1. gas-phase reaction ZnFBr⁻ → ZnF + Br⁻: ωB97M-V//ωB97X-D3(BJ) (remark: not checked against measurements) dissociation energy (T = 0 K) 1.63 eV
2. a-In–Ga–Zn–O with cation ratio In:Ga:Zn = 1:1:2, Zn atom (bonded to 3 O; to 4 O without the defect; 2.57 Å from the defect) at an O vacancy holding one H (charge -1; as H on metal; the missing O was bonded to 2 In and 2 Zn; nearest metals In at 1.7 Å, Zn at 1.9 Å, Zn at 2.0 Å, Zn at 2.6 Å and Zn at 3.3 Å): r²SCAN (remark: such values missed their lab check; a learned potential made the glass; it may ionize in a larger cell; metals trap two of the electrons, and in HSE06 such forms are almost never as stable as charge +1; includes a lasting rearrangement of the glass) ⁶⁷Zn C_Q 56.0 MHz, electric field gradient asymmetry parameter 0.16
3. I transfer from adsorbed MoI4 to the Mo/Si-terminated tetragonal MoSi2(110) surface to give MoI3* and I*: harmonic transition-state theory on RPBE//rev-vdW-DF2 (remark: the saddle has no imaginary mode on a rigid slab) lg(k_fwd/s⁻¹) at 200 °C 7.7, lg(k_fwd/s⁻¹) at 300 °C 8.7, lg(k_fwd/s⁻¹) at 400 °C 9.3, log10 of the reverse rate coefficient in s⁻¹ per surface site at 300 °C, for unit coverages of the reacting species 9.4, log10 of the reaction probability per gas-surface collision at 300 °C 0.0
4. thermal ALD of TiAl on Al-terminated γ-TiAl(110) from Ti(C6H6)2, then Al(N(CH3)2)3, then H2, doses: 10 Pa for 2 s then 100 Pa for 10 s then 100 Pa for 10 s, with 5 s purges: a mean-field microkinetic model on optB88-vdW//rev-vdW-DF2 (worse than guessing on published processes) (remark: this model missed its lab check; the model has no sink for the precursor's carbon, so any that stays limits growth; saturation is unsure, as dense layers rebuild the surface; no growth of TiAl, with solid TiC favoured; that may be false, as this functional puts deposition too far uphill; the cycles swing, perhaps falsely, and their mean is taken) net number of Al atoms deposited per unit area per cycle at 400 °C -0.099 atoms/nm², net number of Ti atoms deposited per unit area per cycle at 400 °C 0.00 atoms/nm²
5. amorphous Ga2O3, O atom (bonded to 3 Ga; 2.48 Å from the defect) at interstitial H (charge -1; as a hydroxyl; nearest metals Ga at 2.4 Å, Ga at 2.5 Å, Ga at 2.5 Å, Ga at 2.6 Å and Ga at 2.9 Å): r²SCAN (remark: not checked against measurements; a learned potential made the glass; metals trap two of the electrons, and in HSE06 such forms are almost never as stable as charge +1; without the cell's charged background, about 0.2 eV higher per unit of positive charge; with the core hole its sign may differ) initial-state O 1s core-level binding energy shift relative to the O average in the defect-free film -0.42 eV, O 1s binding energy shift without final-state effects, relative to the same atom in the absence of the defect -0.14 eV
6. gas-phase EI fragmentation pathway InCl(OH2) + e⁻ → In(OH2) + Cl⁺ + 2e⁻: ωB97M-V//ωB97X-D3(BJ) (remark: not checked against measurements) thermodynamic threshold energy at 0 K 17.62 eV
7. non-crystalline InGaZnO4 formed by cooling at 3 kelvin per picosecond, O atom (neighbours Ga at 1.81 Å (which has 4 O), Ga at 1.84 Å (4 O), Zn at 1.92 Å (4 O)), non-defective cell, melt-quench realization 4, spectrum broadened by 1 eV, photon energies calibrated using the experimental ZnO peak: r2SCAN with half a core hole (remark: such values missed their lab check; a learned potential made the glass) leading-edge position of the O K-edge XAS at σ_abs = 0.25 Mb 533.01 eV, center of gravity of the O K-edge absorption from 528 to 548 eV 539.40 eV, O K-edge XANES peak energy (peak 1 of 3) 536.6 eV, O K-edge XAS peak position (peak 2 of 3) 539.5 eV, energy of the 3rd of 3 absorption maxima at the oxygen K edge 542.7 eV
8. formation of the CO⁺/FeBr(CO)⁻ ion pair in electron collisions with free FeBr(CO)2 molecules: CCSD(T)//ωB97X-D3(BJ) (remark: not checked against measurements; a ground state's spin is unsure) thermodynamic threshold energy at 0 K 13.03 eV
9. α-Al2O3 (R-3c), Se on O's site, net spin 0 μB at charge +4 and 1 μB at charge +3: HSE06 (remark: it has rearranged away from the named sites; one charge is never the lowest (negative U); an unsure charge correction; from an extrapolated curve; such barriers missed their lab check, and real ones can be far lower) classical electron-capture energy barrier from the crossing of the configuration-coordinate curves, initial charge +4 1.60 eV
10. SiHI2 adsorbed on Si-terminated C49-TiSi2(021) (axes a < c < b): rev-vdW-DF2 (remark: the surface itself rearranges; some starts fell apart, so it may be short-lived) nearest-neighbour I_ads–Ti_surf distance 2.80 Å, nearest-neighbour I_ads–Si_surf distance 2.65 Å, shortest Si-Si bond length at the adsorbate/surface interface 2.34 Å, nearest-neighbour Si_ads–Ti_surf distance 2.54 Å, longest iodine-silicon bond length in the adsorbate 2.94 Å, intramolecular Si–H bond length of the adsorbed species 1.50 Å
11. bare Cu(111) versus amorphous HfO2 with 6.7 OH per nm², initial uptake of methoxo(methyl)bis(methylcyclopentadienyl)hafnium with no inhibitor, precursor at 10 Pa: transition-state theory on rev-vdW-DF2//r2SCAN+rVV10 (no better than guessing on published processes) (remark: this method missed its lab check on sticking probabilities; first steps on ideal surfaces, not a film's selectivity; one patch of a glass that a learned potential made; the limits are for a further step that takes 1 s or no time; this approach missed its lab check on selectivity; uptake on Cu(111) may be too high; uptake on HfO2 may be too low) lower bound on the orders of magnitude by which uptake is faster on Cu(111) than on HfO2 at 150 °C -7.8, lower bound on the orders of magnitude by which uptake is faster on Cu(111) than on HfO2 at 250 °C -6.5, lower bound on the orders of magnitude by which uptake is faster on Cu(111) than on HfO2 at 350 °C -5.3, upper bound of log_10(r_Cu(111)/r_HfO2), r = uptake rate, at 150 °C 0.4, upper bound of log_10(r_Cu(111)/r_HfO2), r = uptake rate, at 250 °C 0.2, upper bound of log_10(r_Cu(111)/r_HfO2), r = uptake rate, at 350 °C 0.3
12. GeH⁺ formation from gas-phase GeHCl (e⁻ + GeHCl → GeH⁺ + Cl + 2e⁻): B2GP-PLYP-D3(BJ)//ωB97X-D3(BJ) (remark: not checked against measurements) thermodynamic threshold energy at 0 K 11.73 eV
13. formation of PtHCl2I(CO)2 from PtCl2(CO)2 and HI by gas-phase oxidative addition: ωB97X-D3(BJ) first reactant's Hirshfeld charge on platinum 0.33 e, length of the reacting I–H bond in the second reactant 1.61 Å, second-reactant Mayer bond order for the I–H bond that undergoes reaction 0.99, Hirshfeld atomic charge q(I) in the second reactant -0.06 e
14. gaseous VO(OH), name: hydroxooxovanadium: ωB97M-V without VV10//ωB97X-D3(BJ) μ 2.83 D
15. monoclinic HfO2 (No. 14), Mn hopping between interstitial positions, path: the lowest for long-range travel along one line, charge +2: r²SCAN (remark: a change of spin could lower the barrier; the supercell may bias an open shell's anisotropy; not checked against measurements) biaxial strain sensitivity of the activation energy for migration, (001) plane, tension positive 14 meV/%, slope of the hopping barrier versus tensile strain for uniaxial loading along [100] -44 meV/%
16. pristine monoclinic ZrO2(-111), recoil ejection of O from the surface, individual trajectory of oxygen recoiling perpendicularly outward from the very top of the slab, initial kinetic energy 10.6 eV, 2 O–Zr bonds to the surface, 0 K, 1.33 nm² cell: r2SCAN molecular dynamics m(O) within the atomic spheres at t = 4.9 fs 0.00 μB, m(O) within the atomic spheres at t = 10.56 fs 0.00 μB, m(O) within the atomic spheres at t = 16.35 fs 0.69 μB, m(O) within the atomic spheres at t = 24.68 fs 0.96 μB, m(O) within the atomic spheres at t = 34.19 fs 1.05 μB, m(O) within the atomic spheres at t = 44.9 fs 1.14 μB
17. an interstitial N2 molecule in amorphous In-Ga-Zn oxide (In:Ga:Zn = 1:1:4), at a site beside a void where it rests at charge 0 as an N2 molecule, with N bonded to no metal, and N bonded to no metal, Fermi level at the conduction band minimum, against N2 gas: HSE06 (remark: a learned potential made the glass; not checked against measurements; without dispersion; one site in one model) E^f (q = 0) 1.24 eV
18. RuSi (Pm-3m), Al on Ru's site: r²SCAN (remark: not checked against measurements) formation energy above that of the most favorable Al site, at the Ru-rich extreme where the formation energy of a native defect falls to zero 2.92 eV, formation energy above that of the most favorable Al site, at the Si-rich extreme where the formation energy of a native defect falls to zero 1.45 eV, E_f − E_f,min for Al sites at mid-range chemical potentials 2.18 eV
19. tetragonal WSi2 (No. 139), structure type C11b, tensile axis [001], superposed hydrostatic tension held at 2 GPa, other stresses relaxed, hydrostatic state taken as zero stress and strain: RPBE Cauchy stress at 1% tensile strain 4.52 GPa, Cauchy stress at 2.5% tensile strain 10.5 GPa, Cauchy stress at 5% tensile strain 18.4 GPa, Cauchy stress at 7.5% tensile strain 24.4 GPa
20. polar Pca2₁ phase of Hf0.5Zr0.5O2 with 6.25 cat.% Al and compensating vacancies on 1.56% of O sites, fully relaxed, one Hf15Zr15Al2O63 special quasirandom structure (SQS), single-domain, x_1 along the long axis and x_3 along P, with P referenced to fluorite: r2SCAN+rVV10 (remark: not checked against measurements) elastic constant C11 329 GPa, elastic constant C22 392 GPa, elastic constant C33 398 GPa, elastic constant C23 132 GPa, elastic constant C13 99 GPa, elastic constant C12 130 GPa
21. the aqueous cleavage of the In-N bond of In(OH)2(H2O)-NH2 (a cluster model of InN) by water, 3 further explicit waters, in pure water, hydrolysis: ωB97M-V/SMD//B3LYP-D4 (remark: this method missed its lab check; the metal has fewer neighbors than in many solids, so may react far more easily than its film; the metal may hold too few waters; ωB97M-V's barriers on metals are below measured ones) contribution of the gas-phase electronic energy to Δ‡G at T = 25 °C 12.6 kJ/mol, continuum solvation contribution to ΔG‡ at 25 °C 41.3 kJ/mol, zero-point component ΔE_ZPE of the Gibbs activation energy at 25 °C -8.9 kJ/mol, finite-temperature enthalpy correction to the Gibbs free energy barrier (without ZPVE) at 25 °C 0.9 kJ/mol, entropic contribution (−TΔS‡) to the Gibbs free energy of activation at 25 °C -4.3 kJ/mol
22. model SiOCH: methylated a-SiO2, 2.8 Si-CH3 nm⁻², 1.4 OH nm⁻², hydridodimethylaluminium adsorbed, A = 1.45 nm², P = 10 Pa: transition-state theory on HSE06-D3(BJ)//r2SCAN+rVV10 (remark: not checked against measurements; one patch of a glass that a learned potential made; the slab may have a lower form) common logarithm of the fraction of sites occupied by the intact molecule at equilibrium at 250 °C, disregarding reactions -3.2
23. tetragonal Ca2Pd3Sb4 (No. 139), r2SCAN-relaxed structure: r2SCAN + Boltzmann transport with a constant relaxation time (remark: this method missed its lab check on Hall coefficients for a constant mean free path; a component's sign depends on the scattering that is assumed; may not be converged; so anisotropic that a polycrystal's value can lie far from the mean) initial slope dρ_H/dB of the ordinary Hall resistivity for B ∥ a at 295 K (negative if electron-like) 2.08 ×10⁻¹⁰ m³/C, initial slope dρ_H/dB of the ordinary Hall resistivity at 295 K for B ∥ c (negative if electron-like) -3.06 ×10⁻¹⁰ m³/C, 295 K ordinary Hall coeff. (low field, avg. over directions, − for electrons, + for holes) 0.366 ×10⁻¹⁰ m³/C
24. bare NiAl (110) substrate, Br atom (bonded to 2 Ni and Al of the surface) of reacted SiBr4 (split into Br3Si (on Al and Ni) and Br (on Al and Ni)), 1.08 nm⁻² coverage: PBEsol ΔSCF on r2SCAN+rVV10 geometries (remark: not checked against measurements; other products may be lower) Br 3d5/2 core-electron binding energy shift (ΔCEBE) relative to Br bound to Si in an isolated SiBr4 molecule once the adsorbate-free substrate's work function is added -2.37 eV
25. C (Fd-3m), Pd on C's site, charge +1, 1 unpaired electron: r²SCAN (remark: rough, as its spin state depends on the k-points) minimum principal value of the onsite force-constant tensor Φii of the palladium atom 36.8 eV/Å², on-site IFC of Pd (intermediate axis) 36.8 eV/Å², Pd self-force constant along the stiffest principal axis 45.3 eV/Å²
26. cubic RuAl (No. 221), In_Ru: r²SCAN (remark: not checked against measurements) formation energy above that of the most favorable In site, at the Ru-rich extreme where the formation energy of a native defect falls to zero 0.79 eV, formation energy above that of the most favorable In site, at the Al-rich extreme where the formation energy of a native defect falls to zero 0.00 eV, E_f − E_f,min for In sites at mid-range chemical potentials 0.00 eV
27. polar orthorhombic (Pca21) ZrO2 with La on 3.12% of the cation sites and Nb on 3.12% of the cation sites, stress-free, one quasi-random Zr30LaNbO64 cell, uniform polarization reversal with oxygen crossing the cation planes, through Pbcm: r2SCAN+rVV10 (remark: this method missed its lab check; real films switch at far lower fields) intrinsic Ec from the steepest slope of the path (forward) 13.5 MV/cm, theoretical intrinsic coercivity from the steepest slope of the polarization-reversal path, backward 13.8 MV/cm
28. gaseous Mo(OiPr)4: ωB97M(2)//PBE0-D3(BJ) (remark: a ground state's spin is unsure) singlet–triplet energy difference E(S) − E(T) -4.4 kJ/mol
29. 6-cation-layer rutile (P42/mnm) SnO2(101) slab in vacuum, O → 2 Cl substitution, 1 per 27 Å² on each side: r2SCAN+rVV10 (remark: not checked against measurements) percent change in the distance between cation planes 1 and 2 with respect to the bulk (counting inward from each surface and averaging the two) 0.2 %, percent change in the distance between cation planes 2 and 3 with respect to the bulk (counting inward from each surface and averaging the two) -0.1 %, percent change in the distance between cation planes 3 and 4 with respect to the bulk (counting inward from each surface and averaging the two) -0.1 %
30. Hf2Al3 (Fdd2), r2SCAN structure, axes c < a < b: HSE06 + Boltzmann transport with a constant mean free path (remark: not checked against measurements) transverse Lorentz-force magnetoresistance Δρ/ρ (mean over three axes, B × MFP = 100 T nm) 1.6 %, transverse Lorentz-force magnetoresistance Δρ/ρ (mean over three axes, B × MFP = 1000 T nm) 43 %, longitudinal orbital magnetoresistance Δρ/ρ at Bℓ = 100 T nm, averaged over three axes 0.55 %, longitudinal orbital magnetoresistance Δρ/ρ at Bℓ = 1000 T nm, averaged over three axes 16 %
31. the gas-phase dissociative electron attachment e⁻ + Sn(SH) → Sn + SH⁻: r2SCAN-D4//ωB97X-D3(BJ) (remark: not checked against measurements; an atom's spin-orbit lowering may be too small) thermodynamic threshold energy at 0 K 0.84 eV
32. gas-phase dissociation AlMePh⁻ → AlPh⁻ + CH3: ωB97M-V//ωB97X-D3(BJ) (remark: not checked against measurements) dissociation energy (T = 0 K) 2.83 eV